First-principles data

Q: What does r2SCAN+rVV10 give for α-PbO2-type TiO2 co-doped with 1 W on Ti sites and 2 N on O sites in 16 formula units (relaxed to zero stress, lowest-energy configuration sampled, SG C2) (remark: not checked against measurements; the α-PbO2-type cell's phonons weren't tested)?
A: The shortest lattice parameter is 4.543 Å, the intermediate lattice parameter is 4.893 Å, the maximum lattice parameter is 5.523 Å, the formula unit volume Vfu is 30.69 Å3 and the maximum displacement from an ideal lattice site is 0.08 Å.